Formula & Symmetry & System & Method & Remark & Result \\
\hline
Cd2HgTe3 & Imm2 & - & DFT (PBEsol) & - & volume 34.3 Å³/atom \\
NbAlCo4 & F-43m, cubic & - & r2SCAN+rVV10 & - & volume 11.8 Å³/atom \\
Sr2ZnAl3 & Cm & - & DFT (r2SCAN) & - & volume 24.6 Å³/atom \\
BaSiF6 & Fm-3m & - & PBEsol+D3 & - & bulk modulus 49 GPa \\
AgIn2NiBi2 & F222, orthorhombic & - & DFT (r2SCAN) & - & density of states within about 0.4 eV of the Fermi level 0.458 states/eV per atom \\
NiAuAgIn & I-4m2, tetragonal & - & DFT (PBEsol) & doubtful: differences from other cells or methods may come from unequal k-meshes, smearings or other settings; without LO-TO splitting & highest zone-center phonon 177 cm-1 \\
V4GaGe & P4/mmm, tetragonal & +2% biaxial strain in the (001) plane, other dimensions held & DFT (r2SCAN) & without LO-TO splitting & highest zone-center phonon 321 cm-1 \\
RbKCa2P2 & P4mm, tetragonal & - & hybrid DFT (HSE06) & - & volume 32.3 Å³/atom \\
BaHfBi2 & R-3m, rhombohedral & -1% biaxial strain in the (0001) plane & hybrid DFT (HSE06) & - & calculated band gap 0.00 eV \\
Sb3AsO4F4 & P1, triclinic & - & rVV10 & - & shear modulus (Hill average) 9.83 GPa; Young's modulus (Hill average) 25.36 GPa; Poisson's ratio (Hill average) 0.290 \\
KGeP & P3m1, trigonal & - & PET-OMat-S+D3(BJ) (machine-learned potential) & - & bulk modulus 36 GPa \\
SnFCl & P4/nmm, tetragonal & - & DFT (PBEsol) & without LO-TO splitting & highest zone-center phonon 282 cm-1 \\
AgScSnO4 & I-4, tetragonal & - & DFT (r2SCAN) & - & lattice constant a 5.212 Å; lattice constant c 9.248 Å; density 4.436 g/cm³; mean distance to the nearest neighbour 2.016 Å \\
TaMoSi & Cmcm & - & MACE-MPA-0 (machine-learned potential) & - & lowest optical phonon at the zone centre (negative if imaginary) 74.42 cm⁻¹ \\
inverse perovskite Sc3InN & - & -3% uniaxial strain along [111] & hybrid DFT (HSE06) & without LO-TO splitting & highest zone-center phonon 496 cm-1 \\
Cd3Zn3S4Se2 & P3m1, trigonal & - & DFT (PBEsol) & - & elastic constant C13 43.66 GPa; elastic constant C33 117.4 GPa; elastic constant C44 18.47 GPa; Poisson's ratio (Hill average) 0.345; longitudinal speed of sound in a polycrystal 4.347 km/s; transverse speed of sound in a polycrystal 2.113 km/s \\
PNO & P3_2, trigonal & - & DFT (r2SCAN) & - & volume 11.1 Å³/atom \\
CsI2 & C2/m & -2% biaxial strain in the (100) plane & DFT (PBEsol) & - & energy relative to the unstrained cell 1.974 meV/atom; mean in-plane stress, positive in tension -0.314 GPa \\
Sr2BiSb2 & Immm, orthorhombic & on the lattice of Ba2BiSb2 & DFT (r2SCAN) & - & calculated band gap 0.00 eV \\
Al5PSb4 & I-4, tetragonal & +2.4% biaxial strain in the (001) plane, other dimensions held & hybrid DFT (HSE06) & - & calculated smallest direct gap 2.005 eV \\
In2AlNAs2 & P3m1, trigonal & - & SevenNet-l3i5 (machine-learned potential) & - & volume 22.8 Å³/atom \\
MoPdGe & P-62m & - & DFT-LDA & - & density of states within about 0.2 eV of the Fermi level 0.846 states/eV per atom \\
Ge4S7O & P1, triclinic & - & DFT (r2SCAN) & - & formation energy -0.50 eV/atom \\
MgCd3Te4 & Amm2, orthorhombic & - & DFT (r2SCAN) & - & lowest optical phonon at the zone centre (negative if imaginary) 29.30 cm⁻¹; mean lattice thermal conductivity at 300 K 4.852 W/(m K); mean lattice thermal conductivity at 300 K with a single isotope of each element 4.936 W/(m K) \\